First-principles data

[r2SCAN+SOC] Ba₂MgAu (112̄0) (R3m, No. 160), 9.5 Å slab (remark: doubtful: it includes the strain energy of another functional's geometry): γ_surf = 0.44 J/m^2
[HSE06 hybrid DFT] ZnHfN₂ (Fdd2, No. 43): median ħω of optical transitions = 7.615 eV
[HSE06 hybrid DFT] SrCa₄Au₂ (P2₁/m, No. 11): calculated bandgap = 0.00 eV
[DFT (PBEsol)] TiNbCo₆ (Fm3̄m, No. 225), neutral vacant Co site (Va_Co), 32 atoms/cell: DOS near EF (about ±0.4 eV) = 1.281 states/eV per atom, near-EF spin polarization = -9.60 %, total magnetization of the cell = 3.793 μB, largest local magnetic moment (spin contribution) = 0.536 μB
[HSE06 hybrid DFT] In4GaTe3Se2 (R-3m) (remark: doubtful: it includes the strain energy of another functional's geometry): E_form = -0.36 eV per atom
[r2SCAN+SOC] BaBiS₂F (100) (P4/nmm, No. 129), 4.2 Å slab: ionization energy = 5.91 eV
[DFT (PBEsol)] RbScGeCl6 (P312), (11-20) surface, 13.3 Å film: γ_surf = 0.16 J/m^2
[DFT (PBEsol)] Hf₃Pd₅ (110) (P4/mmm, No. 123), 7.2 Å slab: E_vac − EF = 4.29 eV
[vdW-DF2] In₃Ga₂P₅ (Imm2, No. 44), neutral Ga-on-P antisite defect (Ga_P) (site 1 of 3), 30 atoms/cell (remark: doubtful): total magnetization of the cell = 0.330 μB, largest local magnetic moment (spin contribution) = 0.047 μB
[MACE-MPA-0 (machine-learned potential)] Rh₂Sn (001) (Pnma, No. 62), 12.0 Å slab: γ_surf = 1.49 J/m^2
[DFT (PBEsol)] thortveitite-type In₂Si₂O₇, Pb-for-In substitution (Pb_In), 1 of 6 replaced: substitution energy = 2.23 eV
[HISS] Sr₂Pt₃Zn₄In (C222, No. 21): DOS near EF (about ±0.4 eV) = 0.301 states/eV per atom
[r2SCAN meta-GGA] Pt₂Al (100) (Pnma, No. 62), 10.8 Å slab: E_vac − EF = 4.68 eV
[optPBE-vdW] SrMg₂In₉ (P4/mmm, No. 123), Li-for-Mg substitution (Li_Mg), 1 of 8 replaced (remark: doubtful: it includes the strain energy of another functional's geometry): substitution energy = -0.43 eV
[r2SCAN meta-GGA] La₂InSi₂ (P4/mbm, No. 127): DOS near EF (about ±0.4 eV) = 0.438 states/eV per atom
[r2SCAN meta-GGA] Ra₂MgSb₂ (Ibam, No. 72), K-for-Ra substitution (K_Ra), 1 of 12 replaced: lattice constant a = 7.635 Å, lattice constant b = 14.76 Å, lattice constant c = 7.167 Å, average distance from the impurity site to the 8 nearest atoms = 3.759 Å, change in cell volume per atom = -0.502 %